Calculated properties

| formula | symmetry | method | magnetization M [μ_B/atom] |
|---|---|---|---|
| LiFeVO4 | Cmcm | r2SCAN+U | 0.0 |
| β-SbBr3 | - | r2SCAN+rVV10 | 0.0 |
| ThHfSi2O8 | C2/c | r2SCAN | 0.0 |
| CdP2 | P41212 | r2SCAN+rVV10 | 0.0 |